First-principles data

Compound & System & Method & HOMO energy [eV] & LUMO energy (may be a diffuse state) [eV] & Implicit solvation energy [kJ mol⁻¹] & Magnitude of the dipole moment with the center of mass as origin [D] \\
\hline
[Co(H2PO4)3(H2O)3]⁻ anion in water & octahedral, quartet, ligand bound by 3 phosphoryl O, protonated at phosphoryl O ×6; ligand, in any protonation state: phosphate & ωB97M-V/SMD//B3LYP-D4 with no outer waters & -9.936 & 0.620 & -390.5 & 18.27 \\